formula & space group & system & theory & magnetic moment [μB/atom] \\
\hline
TbNiC2 & Amm2, #38 & - & HSE06 hybrid DFT & 1.54 \\
Ti4MoCu3 & P4/mmm, #123 & - & MS1 & 0.29 \\
Ru4IrCoSi2 & P-4m2, #115 & - & GGA-PBEsol & 0.10 \\
RaMoF6 & R-3m & +2% biaxial strain in the (11-20) plane & r2SCANh & 0.25 \\
In2CuMnS4 & Fmm2 & - & r2SCAN meta-GGA & 0.54 \\
NpI3 & - & freestanding sheet & r2SCAN meta-GGA & 1.00 \\
FeRh2Al & P4/mmm, #123 & spiral magnetic structure, 120° turn angle & DFT-LDA & 0.00 \\
Ba3V2O7 & I4/mmm, #139 & collinear AFM, moments changing sign from one (110) plane to the next & GGA-PBEsol & 0.00 \\
Rh4Ni5 & I4/mmm, #139 & - & GGA-PBEsol & 0.47 \\
NdPd2Sn2 & I4/mmm, #139 & -1% [100] uniaxial strain & GGA-PBEsol & 0.72 \\
Co3Pt4Cu5 & P3m1, #156 & - & r2SCAN+rVV10 & 0.51 \\
Cs2FeBrF6 & I4/mmm, #139 & FM & mTASK & 0.50 \\
alpha-O & - & ε_biax = -3% in the (100) plane & DFT-LDA & 1.00 \\
Ti3VRh4 & I4/mmm, #139 & - & HISS & 0.28 \\
MnTe & P63/mmc, #194 & ε_biax = -2% in the (0001) plane & GGA-PBEsol & 0.00 \\
CoAu2CuIn2 & P3m1, #156 & - & GGA-PBEsol & 0.12 \\